Calculated properties

1. monoclinic Cs₄Co₃ZnF₁₂ [C2, #5]: PBE+U largest spin moment on one atom 2.790 μB
2. MnI₂, 2D sheet, on the lattice of MgI2: GGA-PBEsol largest spin moment on one atom 4.349 μB
3. Cr3Ag4CuO8 [P2]: PBE+U largest spin moment on one atom 2.930 μB
4. rhombohedral ScBi₂FeO₆ [R3, #146], +1.5% uniaxial strain along [0001], other dimensions held: HSEsol (remark: not the ground state) largest spin moment on one atom 3.971 μB
5. tetragonal double perovskite Sr₂NiOsO₆: r²SCAN largest spin moment on one atom 1.730 μB
6. monoclinic CoCr₂As₂O₁₀ [P2₁/c, #14]: r²SCAN largest spin moment on one atom 2.780 μB
7. orthorhombic Ti₃VO₈ [Cmmm, #65]: GGA-PBEsol largest spin moment on one atom 0.823 μB
8. CsRb2Mn2F9 [P63/mmc]: r²SCAN largest spin moment on one atom 3.770 μB